{"compound": "α-alumina", "space_group": "R-3c", "system": "pair made of germanium substituting for aluminum and an aluminum vacancy (GeAl–VAl), charge +1, spin 3/2, about C3 symmetry, nucleus: Al with 6 O at 1.84 to 1.99 Å, 1.87 Å from the atom with the most spin, mean of 3 alike", "method": "r2SCAN on HSE06 geometries", "remark": "a state with opposed spins is lower; the ground state is unsure", "quadrupole coupling eQVzz/h of ²⁷Al [MHz]": -1.82, "net spin on the atom (in its Voronoi cell) [electrons]": -0.005}